Calculated properties

| compound | space group | case | functional | remark | enthalpy of formation [eV atom⁻¹] |
|---|---|---|---|---|---|
| Ag2In2Te3Se | C2 | - | r2SCAN | - | -0.4 |
| LaAu2ZnAl2 | P-3m1 | - | SevenNet-l3i5 (machine-learned potential) | - | -0.6 |
| V2Al3 | Cmcm | - | LDA | doubtful: it includes the strain energy of another functional's geometry | -0.1 |
| Ti3NiAg2Al15 | Cm | - | MACE-MPA-0 (machine-learned potential) | - | -0.1 |
| Pb2SSe | Cmmm | - | PET-OMat-S (machine-learned potential) | - | -0.6 |
| Ga7AlP4As4 | P3m1 | - | PBEsol+D3 | - | -0.3 |
| CaMgLaAg | P4mm | - | r2SCAN+SOC | - | -0.2 |
| La6In2GaGe | F222 | - | LDA | - | -0.5 |
| Na2ThAg2Se4 | C2/m | - | r2SCAN+SOC | doubtful: it includes the strain energy of another functional's geometry | -1.2 |
| RaI3Br | P1 | - | MS2 | doubtful: it includes the strain energy of another functional's geometry | -1.3 |
| Sr2Ca2MgIn3 | R3m | - | HSE06 | - | -0.4 |
| RhCo | P-3m1 | - | PBEsol | - | 0.1 |
| Hf2Ti2SnS10 | C2/m | sheet, 1 layer | r2SCAN+D3(BJ) | - | -1.4 |
| Li2ReI6 | P-31m | - | rVV10 | not the ground state | -0.9 |
| Cd2SnGeP3As | P1 | - | r2SCAN | - | -0.2 |
| YZr5N6 | C2/m | - | HSE06 | doubtful: it includes the strain energy of another functional's geometry | -1.8 |
| Hf5ZrVSb2 | Amm2 | - | MACE-MPA-0 (machine-learned potential) | - | -0.3 |
| Mg2Cu3Si | P63/mmc | - | PBEsol+D3(BJ) | doubtful: it includes the strain energy of another functional's geometry | -0.3 |
| Ba2H2Br3Cl | Pm | - | PET-MAD-S 1.6 (machine-learned potential) | - | -2.0 |
| Cu2HgGeSTe3 | Cm | - | PBEsol | - | -0.1 |
| La3Au2Si4 | C2/m | - | HSE06 | doubtful: it includes the strain energy of another functional's geometry | -0.9 |
| Rb2LiCoCl6 | P-3m1 | - | PBEsol | - | -1.5 |
| Sc10FeRu | P-1 | - | r2SCAN+rVV10 | - | -0.1 |
| PdPb2 | I4/mcm | - | PBEsol | - | -0.2 |